At the HSE06 level, a P–Ti defect pair (P_Si–Ti_Si) in 4H-carborundum (4H polytype, charge 0, spin 1/2, on the quasi-cubic site of Si and the quasi-cubic site of Si, about C1 symmetry, nucleus: Si with 4 C at 1.84 to 1.90 Å, 3.19 Å from the atom with the most spin) (remark: the isotropic part lacks core polarization) shows a weakest principal silicon-29 hyperfine coupling of -30.6 MHz, a median-magnitude eigenvalue of A(²⁹Si) of -31.0 MHz and a ²⁹Si principal hyperfine coupling constant of largest magnitude of -34.6 MHz. According to HSE06, a Sb–Te defect pair (Sb_Si–Te_Si) in c-elemental silicon (charge 0, spin 1/2, about C3v symmetry, nucleus: Si with 4 Si at 2.35 to 2.36 Å, 5.72 Å from the atom with the most spin, mean of 6 alike) (remark: the cell is far too small for this state; the isotropic part lacks core polarization) has a weakest principal silicon-29 hyperfine coupling of -21.2 MHz, a median-magnitude eigenvalue of A(²⁹Si) of -21.2 MHz and a ²⁹Si principal hyperfine coupling constant of largest magnitude of -22.2 MHz. At the HSE06 level, an Al–Al defect pair (Al_Si–Al_Si) in sinoite (disilicon dinitride oxide) (charge 0, spin 1, about C1 symmetry, nucleus: Si with 1 O at 1.61 Å and 3 N at 1.71 to 1.73 Å, 1.73 Å from the atom with the most spin) (remark: the isotropic part lacks core polarization) shows a weakest principal silicon-29 hyperfine coupling of 13.8 MHz, a median-magnitude eigenvalue of A(²⁹Si) of 14.6 MHz and a ²⁹Si principal hyperfine coupling constant of largest magnitude of 14.7 MHz. At the HSE06 level, Cl on O's site next to Si on Al's site in alpha-Al2O3 (R-3c) (charge -1, spin 1/2, about C1 symmetry, nucleus: Si with 3 O at 1.84 to 2.03 Å, part of the defect and with the most spin) (remark: the isotropic part lacks core polarization) shows a weakest principal silicon-29 hyperfine coupling of -747 MHz, a median-magnitude eigenvalue of A(²⁹Si) of -749 MHz and a ²⁹Si principal hyperfine coupling constant of largest magnitude of -985 MHz.